Computed values

## Ti4Si3Pt (Cmmm), on the lattice of Ti4Si3Ge
vdW-DF3-opt1 results
density of states within about 0.2 eV of the Fermi level: 0.976 states/eV per atom

## tetragonal GaCuSiSe4 (I-4, no. 82)
DFT (PBEsol) results
mean electron mass: 0.18 electron masses

## tetragonal VPb2O4 (I4/mmm, no. 139)
r2SCAN meta-GGA results
remark: without LO-TO splitting
top optical phonon: 526 cm⁻¹

## trigonal KGeO6I (P312, no. 149), under uniaxial strain of +2.4% in the [1-100] direction
r²SCAN+D3(BJ) results
volume: 14.6 Å³ per atom

## rhombohedral BaTiO3 (R3m), +0.75% uniaxial strain along [11-20]
HSE06 hybrid DFT results
calculated smallest direct gap: 4.309 eV
experiment: unstrained BaTiO3 (tetragonal, P4mm): smallest direct gap 3.13 eV (single crystal, 298 K, from k^2 extrapolation, optical absorption edge)

## trigonal Ga2In2As3Sb (P3m1, no. 156), at a pressure of 1.5 GPa
optB88-vdW results
volume: 27.9 Å³ per atom

## In2GaAsPSb (Cm)
SOGGA results
shear modulus (Hill average): 29.25 GPa
Young's modulus (Hill average): 75.34 GPa
Poisson's ratio (Hill average): 0.288
Vickers hardness (empirical estimate): 4.417 GPa
longitudinal speed of sound in a polycrystal: 4.253 km/s
transverse speed of sound in a polycrystal: 2.322 km/s

## monoclinic Ag2SrGeS2Se2 (C2, no. 5)
r2SCAN meta-GGA results
remark: without LO-TO splitting
top optical phonon: 380 cm⁻¹